Calculated properties

v2-sregTM run on intermetallic Fe3Co2Ga (space group C2/m) finished: density of states within about 0.4 eV of the Fermi level = 0.746 states/eV per atom, spin polarisation near the Fermi level = -49.36 %, largest spin moment on one atom = 2.613 μB
r2SCAN+SOC run on zirconium rhodium antimonide (Zr6RhSb2) (space group P31m), neutral rhodium-on-antimony antisite defect (RhSb), supercell size: 27 atoms, reference: pure elements (remark: doubtful: it includes the strain energy of another functional's geometry) finished: formation energy = 1.75 eV
mTASK run on Al3As2Sb (space group Pm), neutral antimony vacancy (VSb) (site 1 of 2), 48 atoms per supercell (remark: doubtful) finished: calculated widest gap near the Fermi level = 1.087 eV
revTPSS run on MgPb4S4Se (space group Imm2), (100) slab, film thickness 4.1 Å (remark: doubtful: it includes the strain energy of another functional's geometry) finished: surface energy = 0.29 J/m²
r2SCAN meta-GGA run on VSiO3 (space group C2/c), (001) slab, film thickness 5.0 Å (remark: not the ground state) finished: surface energy = 1.44 J/m²
r2SCAN+rVV10 run on CaYSeS (space group R3m), (11-20) slab, film thickness 4.0 Å finished: density of states within about 0.2 eV of the Fermi level = 0.841 states/eV per atom
r2SCAN meta-GGA run on barium calcium magnesium telluride (BaCaMgTe3) (space group Cmcm), neutral tellurium vacancy (VTe) (6-fold site), supercell size: 36 atoms, reference: pure elements finished: formation energy = 3.88 eV
GGA-PBEsol run on Sc4AsS3 (space group I4/mmm), (100) slab, film thickness 7.8 Å finished: surface energy = 0.64 J/m²
vdW-DF run on intermetallic La2YNi (space group P4mm), (110) slab, film thickness 7.4 Å finished: calculated band gap = 0.00 eV
AM05 run on cubic double perovskite strontium aluminum tantalate, cadmium substitutional on tantalum (CdTa), on 1 of 4 sublattice sites (remark: doubtful: the moment doesn't fit the electron count, so bands are partly filled on this k-mesh) finished: net spin moment of the cell = 2.782 μB, largest spin moment on one atom = 0.266 μB
r2SCAN meta-GGA run on Nb13Rh3 (space group Amm2), neutral Nb vacancy (site 5 of 7), 32-atom cell finished: mean outward shift of the defect site's first shell of neighbours = -0.049 Å, largest shift of a host atom = 0.100 Å
GGA-PBEsol run on intermetallic MgMo2Ni2Rh (space group I4mm) finished: density of states within about 0.4 eV of the Fermi level = 0.718 states/eV per atom
r2SCAN meta-GGA run on yttrium bromide, neutral bromine vacancy (VBr) in a sheet, 32-atom supercell, Br-rich conditions (remark: doubtful: the cell's symmetry or starting geometry may have kept it from a lower structure) finished: formation energy = 4.62 eV
DFT-LDA run on strontium palladium antimonide (SrPd2Sb) (space group Pnma), (001) slab, film thickness 9.5 Å (remark: doubtful: it includes the strain energy of another functional's geometry) finished: surface energy = 1.19 J/m²
GGA-PBEsol run on In2NAs (space group P1), neutral interstitial fluorine atom (F_i), supercell size: 24 atoms, reference: pure elements finished: formation energy = -2.60 eV
r2SCAN meta-GGA run on intermetallic RuNi6Zn (space group P4/mmm), neutral zinc vacancy (VZn), 32 atoms per supercell finished: mean outward shift of the defect site's first shell of neighbours = -0.061 Å, largest shift of a host atom = 0.071 Å
HSE12s run on Ga4AlAsSb4 (space group Cm) finished: calculated widest gap near the Fermi level = 0.949 eV, calculated gap between filled and empty levels = 0.949 eV
r2SCAN+SOC run on NbWSi3C5 (space group P3m1), N substituting for C (site 4 of 5), 1 in 20 finished: density of states within about 0.4 eV of the Fermi level = 0.298 states/eV per atom
optB88-vdW run on intermetallic YScIrZn, slab cut parallel to the (110) plane, ~10 Å thick, outermost Sc replaced by Lu finished: calculated band gap = 0.00 eV
MACE-MPA-0 (machine-learned potential) run on copper nickel oxide (Cu2NiO3) (space group Pmmn), (100) slab, film thickness 5.9 Å (remark: not the ground state) finished: surface energy = 0.95 J/m²
GGA-PBEsol run on Ca5In (space group P4/mmm), neutral Ca vacancy (site 3 of 3), 24-atom cell, Ca-rich finished: formation energy = 1.22 eV
DFT-LDA run on lanthanum indium fluoride (LaInF6) (space group Fm-3m), neutral lanthanum-on-indium antisite defect (LaIn), supercell size: 32 atoms, reference: pure elements (remark: doubtful: it includes the strain energy of another functional's geometry) finished: formation energy = -5.45 eV
PET-OMat-S (machine-learned potential) run on B-tantalum pentoxide, indium substitutional on tantalum (InTa), on 1 of 8 sublattice sites finished: substitution energy = 8.61 eV
r2SCAN+D3(BJ) run on V (space group Im-3m) finished: density of states within about 0.2 eV of the Fermi level = 1.657 states/eV per atom, mean Fermi velocity = 4.204 10⁵ m/s
SevenNet-0 (machine-learned potential) run on intermetallic Au2Cu2Sn3Bi (space group P3m1), neutral interstitial carbon atom (C_i), supercell size: 32 atoms, reference: pure elements finished: formation energy = 3.41 eV
SOGGA run on SrCuSeF (space group P4/nmm), (100) surface, 6.0 Å film finished: ionization energy = 3.23 eV
AM05 run on intermetallic VZn3Pt5 (space group Imm2) (remark: doubtful: it includes the strain energy of another functional's geometry) finished: energy of mixing from VZn8 and VPt8 in the I4/mmm structure = -230.3 meV/atom
PBEsol+DMFT run on FeSb2Se4 (space group P-1) (remark: not the ground state) finished: largest lasting moment of a d shell in the paramagnet = 3.046 μB, largest instantaneous moment of a d shell = 3.141 μB
vdW-DF run on vanadium iridium oxide (VIrO5) (space group C2/c), neutral iridium vacancy (Vac_Ir), supercell size: 28 atoms, reference: pure elements (remark: doubtful: it includes the strain energy of another functional's geometry) finished: formation energy = 5.05 eV
GGA-PBEsol run on intermetallic PtPd2Au (space group R-3m) finished: density of states within about 0.2 eV of the Fermi level = 1.499 states/eV per atom, mean Fermi velocity = 3.077 10⁵ m/s
HSE06 hybrid DFT run on intermetallic Pt2Au3 (space group R-3m), (10-11) slab, film thickness 9.8 Å (remark: doubtful: it includes the strain energy of another functional's geometry) finished: surface energy = 1.31 J/m²
mBEEF run on chromium selenide (Cr7Se8) (space group C2/m), neutral interstitial nitrogen atom (N_i), 30 atoms per supercell finished: density of states within about 0.4 eV of the Fermi level = 0.404 states/eV per atom, spin polarisation near the Fermi level = 9.20 %, net spin moment of the cell = 7.99 μB, largest spin moment on one atom = 3.628 μB